LaIrGaSnSi (P4/nmm) | DFT-r2SCAN | magnetic moment 0.00 μB per atom
monoclinic BaPbSi<sub>2</sub>O<sub>6</sub> (P2<sub>1</sub>, #4) | r2SCAN+rVV10 | magnetic moment 0.00 μB per atom
tetragonal Ba<sub>3</sub>Nb<sub>8</sub>O<sub>13</sub> (I4/mmm, #139) | r2SCAN+rVV10 | magnetic moment 0.00 μB per atom
trigonal ReRhPd<sub>2</sub>Pt (P-3m1, #164) | DFT-r2SCAN (remark: the magnetic order is undecided) | magnetic moment 0.08 μB per atom
γ-LiBO<sub>2</sub> | rev-vdW-DF2 | magnetic moment 0.00 μB per atom
KSrBi2O6 (Pmc21) | DFT-PBEsol | magnetic moment 0.00 μB per atom
orthorhombic Hf<sub>2</sub>N<sub>2</sub>Te (Immm, #71) | r2SCAN+rVV10 | magnetic moment 0.00 μB per atom
ThGa2 (I41/amd) | r2SCAN+rVV10 | magnetic moment 0.00 μB per atom
rhombohedral Pb<sub>3</sub>ErRhO<sub>6</sub> (R-3c, #167) | DFT-r2SCAN (remark: 4f moments left out) | magnetic moment 0.00 μB per atom
tetragonal CaNH (P4/nmm, #129) | DFT-r2SCAN | magnetic moment 0.00 μB per atom
hexagonal ordered Ba<sub>0.5</sub>Sr<sub>0.5</sub>Cu<sub>2</sub> (P6/mmm, #191) | DFT-r2SCAN | magnetic moment 0.00 μB per atom
Rb2Ti2As2H (I4/mmm) | r2SCAN+rVV10 | magnetic moment 0.00 μB per atom
rhombohedral Zr<sub>2</sub>CBr<sub>2</sub> (R-3m, #166) | rev-vdW-DF2 | magnetic moment 0.00 μB per atom
Pt5GaP (P4/mmm) | r2SCAN+rVV10 | magnetic moment 0.00 μB per atom
rhombohedral Au<sub>2</sub>InGa<sub>2</sub>Pb (R3m, #160) | r2SCAN+rVV10 | magnetic moment 0.00 μB per atom
cubic Cs<sub>2</sub>LiLuCl<sub>6</sub> (Fm-3m, #225) | r2SCAN+rVV10 | magnetic moment 0.00 μB per atom
tetragonal Pd<sub>3</sub>ThSe<sub>4</sub> (P4<sub>2</sub>/mmc, #131) | r2SCAN+rVV10 | magnetic moment 0.00 μB per atom
tetragonal CsSn<sub>2</sub>I<sub>5</sub> (I4/mcm, #140) | r2SCAN+rVV10 | magnetic moment 0.00 μB per atom
monoclinic Cs<sub>2</sub>Rb<sub>6</sub>Sb<sub>2</sub>O<sub>9</sub> (C2/m, #12) | DFT-r2SCAN | magnetic moment 0.00 μB per atom
tetragonal Na<sub>2</sub>Zr<sub>4</sub>Au<sub>3</sub> (I4/mmm, #139) | r2SCAN+rVV10 | magnetic moment 0.00 μB per atom
rhombohedral LaCdI (R-3m, #166) | r2SCAN+rVV10 (remark: the magnetic order is undecided) | magnetic moment 0.22 μB per atom
orthorhombic Li<sub>2</sub>SiO<sub>3</sub> (Aem2, #39) | DFT-PBEsol | magnetic moment 0.00 μB per atom
Tb2Ni2Al (Immm) | DFT-r2SCAN (remark: 4f moments left out) | magnetic moment 0.00 μB per atom
LiCa (Pm-3m) | DFT-PBE | magnetic moment 0.00 μB per atom
tetragonal LaTcSi (P4/nmm, #129) | DFT-r2SCAN | magnetic moment 0.00 μB per atom
tetragonal Sr<sub>2</sub>CoMnO<sub>6</sub> (P4/mmm, #123) | r2SCAN+U | magnetic moment 0.00 μB per atom
tetragonal Lu<sub>2</sub>Y<sub>2</sub>ON<sub>3</sub> (P4/mmm, #123) | DFT-PBE | magnetic moment 0.00 μB per atom
rhombohedral TlSbF<sub>6</sub> (R-3, #148) | optB86b-vdW | magnetic moment 0.00 μB per atom
SmNiSb (P63/mmc) | DFT-r2SCAN (remark: 4f moments left out) | magnetic moment 0.00 μB per atom
NASICON-type Na<sub>3</sub>Sc<sub>2</sub>(PO<sub>4</sub>)<sub>3</sub> (C2/c, #15) | DFT-r2SCAN | magnetic moment 0.00 μB per atom
Cs2NaBiBr6 (Fm-3m, no. 225) | DFT-r2SCAN | magnetic moment 0.00 μB per atom
ScCuGe2 (P4/nmm) | DFT-r2SCAN | magnetic moment 0.00 μB per atom